Computed values

Q: What does DFT-PBE give for the (100) surface of Zn2Al5 (space group C2/m) (9.4-Å-thick slab)?
A: The average nearest-neighbor distance is 2.735 angstrom, the z_max − z_min of the slab's atomic positions is 8.566 angstrom and the minimum atomic pair distance r_min is 2.688 angstrom.

Task: estimate the DFT-PBEsol result for the (11-20) surface of strontium subnitride (Sr2N) (space group R-3m) (5.7-Å-thick slab).
Answer: average nearest-neighbor distance 2.375 angstrom, z_max − z_min of the slab's atomic positions 3.801 angstrom and minimum atomic pair distance r_min 2.318 angstrom